First-principles data

orthorhombic CmBS3 (Pna21) by DFT-HSE06 -> calculated smallest direct gap 3.34 eV, calculated SOC-corrected band gap 3.19 eV
tetragonal BaGeRhSn2 (I4mm) by DFT-r2SCAN -> bulk modulus K 70 GPa